First-principles data

Ga$_2$Pt$_8$Ge in C2/m by r2SCAN → density of states at the Fermi level with spin-orbit coupling 0.41 per eV per atom
AuCuMgSc in F$\bar{4}$3m by r2SCAN → density of states at the Fermi level with spin-orbit coupling 0.52 per eV per atom
Zn$_3$Au$_4$CuSr$_2$ in P$\bar{4}$m2 by r2SCAN → density of states at the Fermi level with spin-orbit coupling 0.43 per eV per atom
Zn$_5$IrNi$_6$ in Immm by r2SCAN → density of states at the Fermi level with spin-orbit coupling 0.59 per eV per atom, cohesive energy E$_c$ including the spin-orbit interaction 3.61 eV/atom